{"formula": "Al7BN8", "sg": "No. 8", "case": "substitutional Ni impurity at the B site, alloy with an ordered atomic arrangement", "xc": "DD-RSH-CAM", "shortest Ni–N bond length, q = +3 [Å]": 1.89, "off-center distance of the Ni dopant, charge state +3 [Å]": 0.17, "shortest Ni–N bond length, q = 0 [Å]": 1.94, "off-center distance of the Ni dopant, charge state 0 [Å]": 0.07, "shortest Ni–N bond length, q = -1 [Å]": 2.06, "off-center distance of the Ni dopant, charge state -1 [Å]": 0.11}